potassium magnesium telluride K2MgTe2 (P-4m2) / r²SCAN+rVV10 / V/N 34.9 Å3/atom
CrTaO4 (I41md) / DFT-HSE06 / V/N 10.8 Å3/atom
Ti2TcNiCuGa (P3m1) / DFT-r2SCAN / V/N 13.6 Å3/atom
CsTb3Ni2Cu6Si6As2 (P-4m2) / DFT-r2SCAN / V/N 17.4 Å3/atom
Ru-Pd compound Ru2Pd (P-3m1) / DFT-r2SCAN / V/N 14.0 Å3/atom
yttrium germanide Y5Ge6 (Cmmm) / DFT-r2SCAN / V/N 22.3 Å3/atom
GaAl2GeSiAs3 (R3m) / DFT-r2SCAN / V/N 22.5 Å3/atom
Nd-Pt-In compound Nd12Pt7In (I4/mcm) / DFT-r2SCAN / V/N 26.6 Å3/atom